Simulation summary

Formula  System  Functional  Remark  Result
CH3C(N)NCO adsorbed on the Cu(111) surface  -  rev-vdW-DF2  -  shortest bond from adsorbate N to surface Cu 1.94 Å; C-H bond length within the adsorbate 1.10 Å; C-C bond length within the adsorbate 1.50 Å; longest C-N bond length within the adsorbate 1.40 Å; C-O bond length within the adsorbate 1.17 Å
SiMe3(NMe2) adsorbed on bare Cu2O(111)  coverage 0.81 per nm², intact  r2SCAN+rVV10  the surface is metastable, as it has a lower form  shortest bond from adsorbate N to surface Cu 1.97 Å; largest change in Si-N bond length on adsorption 0.102 Å; largest change in C-N bond length on adsorption 0.045 Å; largest change in Si-C bond length on adsorption -0.014 Å